1. bare RuAl(110), ordered monolayer of the phosphonic acid C12H11O3P (R-PO(OH)2 → RPO3H* + ½ H2, R = biphenyl-4-yl): BEEF-vdW on rev-vdW-DF2 geometries (remark: not checked against measurements; r2SCAN+rVV10's magnetism here may be an artefact; a small difference, which magnifies errors) ΔE_rxn per additional molecule for a coverage change from 3.19 to 3.99 nm⁻² (exothermic if negative) -1.8 eV
2. C2H6 adsorbed on α-cristobalite SiO2(101) with 4.9 F per nm², coverage 0.61 per nm², intact: ωB97M-V//r²SCAN+rVV10 (remark: not checked against measurements) adsorption energy (negative if bound) -0.25 eV
3. HI adsorbed on Ir(111) precovered with 7.8 CO per nm², 1.03 nm² cell: rev-vdW-DF2 (remark: the layer rearranges into a higher form than its reference, and a lower one may exist; an adsorbed state may be short-lived) net adsorbate charge (Bader partitioning of the electron density) 0.30 e, adsorption-induced work function change -0.50 eV, highest harmonic wavenumber of the adsorbate 1994 cm⁻¹
4. amorphous In-Zn mixed oxide with a molar In-to-Zn ratio of 2:1, hydroxyl's H at interstitial H (charge +1): HSE06 on r²SCAN geometries (remark: such values missed their lab check, which had only other elements; a learned potential made the glass; some sites aren't minima in HSE06; some sites include a lasting rearrangement of the glass) mean absolute value of C_Q(H-2) over the 10 sites where its O neighbour is bonded to 3 In 0.242 MHz, ²H quadrupole coupling e²qQ/h (C_Q), average magnitude over the 3 sites with the H-bearing O bonded to 1 In and 1 Zn 0.268 MHz, ²H quadrupole coupling e²qQ/h (C_Q), average magnitude over the 4 sites with the H-bearing O bonded to 1 In and 2 Zn 0.245 MHz
5. amorphous Ga-Zn oxide (Ga:Zn = 1:1), Zn atom (bonded to 4 O; 3.50 Å from the defect) at interstitial H (charge +1; as a hydroxyl; nearest metals Ga at 2.4 Å, Zn at 2.5 Å, Ga at 2.6 Å, Zn at 3.1 Å and Zn at 3.1 Å): LAK on r²SCAN geometries (remark: such values missed their lab check; a learned potential made the glass; includes a lasting rearrangement of the glass; the sign means little, as η is near 1) ⁶⁷Zn NMR quadrupolar coupling parameter C_Q -19.4 MHz
6. uncovered (111) face of CoSi₂ with a terminal silicon–cobalt–silicon trilayer, O atom (in O3Ru; bonded to Ru, and to Si of the surface; O-Ru 2.01 Å, O-surface Si 1.62 Å) of reacted RuO4 (split into O3Ru (on Co and Si) and O (on Co and Si)), coverage 0.91 per nm²: r²SCAN+rVV10 (remark: other products may be lower) perpendicular height above the outermost heavy atom of the adsorbate-free substrate 1.6 angstrom
7. the reaction SiCl2* → SiCl* + Cl* on Si-terminated Mo3Si(110) precovered with 14.8 Si per nm², 1.35 nm² cell: rev-vdW-DF2 (remark: the layer has a lower arrangement that the search missed) Si–Cl distance in the transition state, breaking bond 2.38 angstrom, magnitude of the TS imaginary frequency with the slab atoms held fixed 69 cm⁻¹, q_Bader(ads) at the TS -0.38 e, ZPE difference between transition state and initial state -0.02 eV
8. B2 Ti1 in P6/mmm, Ca diffusing by the vacancy mechanism, on Ti's site, paired with a vacancy of Ti: DFT-r2SCAN Q_Bader(Ca), lowest-energy state 1.14 e, μ(Ca) in the lowest-energy state 0 Bohr magnetons, relaxation volume in the lowest-energy state 6.5 Å3, minimum Ca-B distance in the ground state 2.43 angstrom, minimum Ca-Ti distance in the ground state 3.03 angstrom
9. wurtzite AlN in P6₃mc, vacancy-Si pair (Va(Al)–Si(Al)), charge +1, spin 3/2, about C1 symmetry, nucleus: Al with 4 N at 1.87 to 1.89 Å, 1.87 Å from the atom with the most spin: PBEsol on HSE06 geometries (remark: the ground state is unsure) Voronoi spin population of the atom 0.003 electrons
10. hafnon (HfSiO₄), Cu incorporated on the Hf sublattice (Cu(Hf)), charge +1, spin 2, about C1 symmetry, nucleus: O with 1 Si at 1.63 Å, 1 Cu at 1.97 Å and 1 Hf at 2.28 Å, 1.97 Å from the atom with the most spin: DD-PBE0 on HSE06 geometries (remark: a lower, rearranged state exists; the sign means little, as η is near 1) ¹⁷O quadrupole coupling constant 4.77 MHz
11. hydroxylated β-Ga2O3(010), with 5.8 terminal OH and 5.8 bridging OH per nm², reaction OH* + phenol → OPh* + H2O (surface group's replacement), 1.37 nm² cell: ωB97M-V//r²SCAN+rVV10 (remark: not checked against measurements; the barrier may be largely the molecule's release from another site) activation barrier from the adsorbed state 0.70 eV, relative energy of the transition state (zero = separated reactants) -0.43 eV, backward barrier from the adsorbed products 0.27 eV, energetic span of the reaction path, desorption included (largest rise from any state to a later one) 0.88 eV
12. gas-phase reaction SiHCl₃ + CH₃C(O)OH → SiCl₃OC(CH₃)(O) + H₂: ωB97X-D3(BJ) r_Si–O (new bond in product 1) 1.65 angstrom, Mayer bond order of the new Si-O bond in the first product 1.18, charge on Si in the first product from Hirshfeld population analysis 0.41 e, interatomic distance for the second product's new H-H bond 0.76 angstrom, H–H Mayer bond order (newly formed bond, second product) 1.00
13. reaction Cu(acac)2(g) + 2/3 NH3(g) → Cu(s) + 2 CH3CCH(g) + 2 CH2CO(g) + 1/3 N2(g) + 2 H2O(g), acac: acetylacetonate: optB88-vdW//rev-vdW-DF2 (remark: this method missed its lab check, putting depositions too far uphill) reaction energy (electronic) 6.10 eV, Gibbs free energy change at 200 °C for gaseous reactants and products each at 1 bar 1.90 eV, Gibbs free energy change at 300 °C for gaseous reactants and products each at 1 bar 1.13 eV, Gibbs free energy change at 400 °C for gaseous reactants and products each at 1 bar 0.36 eV
14. O vacancy near an interface of the ZrO₂/SiO₂/Si(001) stack, 4.7 Å into the amorphous ZrO2 from interface 3, the second interface of SiO2 with ZrO2, at a site bonded to 3 Zr: DFT-HSE06 (remark: one site in one model; one charge is only metastable; the glass itself may hold the carrier; not converged with the cell's size; this method missed its lab check; includes rebonding) vertical CTL (-1 → 0) referenced to the Si VBM 0.33 eV, relaxation energy after the vertical transition from charge -1 to 0 0.95 eV, offset ΔQ of the potential energy minima in the configuration coordinate diagram, 0/-1 4.5 amu^½ Å
15. anatase TiO₂ (I41/amd) with Zr at 1.56% of the Ti positions and a dopant density of 4.6 × 10²⁰ /cm³, periodic array of neutral dopants, at the undoped r2SCAN lattice, site symmetry -42m: DFT-r2SCAN (remark: not checked against measurements) avg. NN bond length at the Zr atom 2.056 angstrom, shortest bond length around Zr 2.026 angstrom, maximum Zr–ligand bond length 2.115 angstrom, off-site displacement of the zirconium atom 0.00 angstrom, average nearest-neighbor distance of the replaced atom in the undoped crystal 1.951 angstrom
16. a-SiOCN containing 11 at.% H (Si₄₀O₄₀N₁₈C₁₀H₁₄ cell), reaction Si-O + H2S → Si-SH + H-O of one molecule with one Si-O bond, at one 1.61 Å bond picked as typical, with the attacked Si bonded to 2 O, 1 N and 1 C, and the leaving O to 2 Si at an angle of 152° to the bond: rev-vdW-DF2 on r²SCAN+rVV10 geometries (remark: barely checked against measurements; the glass is a bond-switching model; probably about 0.2 eV too low, to judge by coupled cluster on molecules; the attacked bond doesn't fully break) transition-state energy relative to the gas-phase molecule and pristine glass 2.32 eV, Ea (from the molecule's lowest state next to the bond) 1.80 eV
17. As₂Se₃ in the amorphous state, one HF molecule, at one cell's bottleneck, centred 2.24 Å from the nearest atom of the undisturbed glass, closest contact H to Se 2.04 Å, at the transition state: r²SCAN+rVV10 (remark: a learned potential made the glass; a lower path may be missing) harmonic vibrational frequency of the guest's highest mode with the glass atoms frozen 3100 cm⁻¹, rigid-host harmonic frequency ω of guest mode 2 (in descending order of frequency) 690 cm⁻¹, guest harm. vib. freq. (3rd highest, glass fixed) 540 cm⁻¹, 4th highest harmonic frequency of the guest (host atoms fixed) 240 cm⁻¹, 5th highest harmonic frequency of the guest (host atoms fixed) 180 cm⁻¹
18. an extra Sn atom in amorphous Cu50Zr50, relaxed from the largest voids, mean over sites: RPBE on r²SCAN geometries (remark: the same calculation in r2SCAN missed its lab check; a learned potential made the glass; other atoms move most in some hops; single hops understate the barrier to diffusion) smallest single-jump activation barrier 1.04 eV
19. atomic hydrogen on Ru(101̄1), the most weakly bound atom of an adsorbed layer of 15.1 H atoms/nm² (10 per cell), with the others left on the surface, most stable site: rev-vdW-DF2 lowest of the three H normal-mode frequencies in a rigid host 720 cm⁻¹, middle of the three vibrational frequencies of H (host atoms fixed) 808 cm⁻¹, frequency ν of the stiffest of the three localized H modes with the host held fixed 1194 cm⁻¹
20. shorted MIM capacitor with a wurtzite Al₀.₆₇Sc₀.₃₃N(0001) dielectric and Mo(110) electrodes, 8 cation planes thick, ordered alloy with zigzag chains of the rarer cation, bcc Mo strained to fit the film, abrupt single-domain model, with 1/3 N removed for each outermost cation at its top interface: r²SCAN+rVV10 (remark: not checked against measurements; such voltages were far off in lab checks, mostly with the wrong sign) internal bias voltage at zero displacement field (top minus bottom electron barrier height) -0.33 V
21. gaseous Ti(OMe)3(AsH3), name: (arsine)trimethoxotitanium: ωB97M-V//ωB97X-D3(BJ) (remark: not checked against measurements) adiabatic ionization energy 5.37 eV
22. clean (1̄11) face of HfO₂ in the monoclinic phase, F atom (bonded to Hf of the surface) of reacted TaF5 (split into F4Ta (on Hf and O) and F (on Hf)), coverage 0.76 per nm²: PBEsol ΔSCF on r²SCAN+rVV10 geometries (remark: not checked against measurements; other products may be lower) F 1s core-electron binding-energy shift relative to molecular TaF₅ in the gas phase, F bound to Ta, mean over 5 atoms -3.86 eV
23. zincblende ZnS(110) surface with one H₂S adsorbed per surface Zn atom and 1/3 of the molecules dissociated to SH + H, band of the S-H stretch of weakly hydrogen-bonded SH2 bonded to Zn (the 3rd highest in wavenumber of 3 such; 2 modes per cell) at the reacting site before the step S-H* + SiMe3(NMe2) → S-SiMe3* + HNMe2, 1.2 nm² cell: r²SCAN+rVV10 harmonic vibrational frequency of the band's lowest mode 2295 cm⁻¹, harmonic wavenumber of the highest mode in the band 2329 cm⁻¹
24. rutile TiO2 in P42/mnm, Tc on Ti's site, net spin 3 μB at charge -2 and 4 μB at charge -3: DD-r²SCAN (remark: depends on the cell's size; such barriers missed their lab check, and real ones can be far lower) classical activation energy for electron capture at charge -2, from the CC diagram 0.00 eV